Calculated properties

Tl2NiPdCl6 (Fm-3m) | r2SCAN+U | energy of formation -0.95 eV per atom
NaICl3 (C2/m) | r2SCAN+rVV10 | energy of formation -1.01 eV per atom
YInBi2 (P4/mmm) | r2SCAN+rVV10 | energy of formation -0.49 eV per atom
V3CrGa2C2 (P3m1) | DFT-r2SCAN | energy of formation -0.46 eV per atom
nordgauite (MnAl2(PO4)2F2·5H2O) | r2SCAN+U | energy of formation -2.05 eV per atom
VFe5Ni6 (C2/m) | DFT-r2SCAN | energy of formation -0.11 eV per atom
ScZr3Pt2 (Pmc21) | DFT-r2SCAN | energy of formation -0.91 eV per atom
TlUOsO6 (Imma) | DFT-r2SCAN | energy of formation -2.03 eV per atom
EuMoF6 (R-3) | r2SCAN+U | energy of formation -3.36 eV per atom
Ni9Ga2As (P4/mmm) | DFT-r2SCAN | energy of formation -0.24 eV per atom
ScPdGe (P-62m) | DFT-r2SCAN | energy of formation -0.97 eV per atom
K3Ce2HgS6 (C2/m) | r2SCAN+rVV10 | energy of formation -1.64 eV per atom
CsAgMgS2 (Cmme) | r2SCAN+rVV10 | energy of formation -1.20 eV per atom
EuPdSi3 (I4mm) | DFT-r2SCAN | energy of formation -0.61 eV per atom
Cs2PdPt2S4 (Fmmm) | r2SCAN+rVV10 | energy of formation -0.89 eV per atom
GaTiSe3 (P21/m) | r2SCAN+rVV10 | energy of formation -0.97 eV per atom
LaNiZn (P-62m) | DFT-r2SCAN | energy of formation -0.35 eV per atom
Ba2CmTiO6 (Fm-3m) | DFT-r2SCAN | energy of formation -3.19 eV per atom
Sc6ZnP2Se3 (C2/m) | DFT-r2SCAN | energy of formation -1.55 eV per atom
FrNpBr6 (R-3m) | r2SCAN+U | energy of formation -1.50 eV per atom
Ti2Sn (Cmcm) | DFT-r2SCAN | energy of formation -0.36 eV per atom
C3H7N11O2 (Cc) | r2SCAN+rVV10 | energy of formation 0.03 eV per atom
Sr2Cu4GaGe3 (P-4m2) | DFT-r2SCAN | energy of formation -0.37 eV per atom
Sr2Ir3Ge (R-3m) | DFT-r2SCAN | energy of formation -0.41 eV per atom